Simulation summary

With RPBE, we obtain for the (110) facet of rock-salt lithium chloride (Fm-3m) (3.6 Å slab) (remark: doubtful: it includes the strain energy of another functional's geometry) a surface energy of 0.18 J/m^2.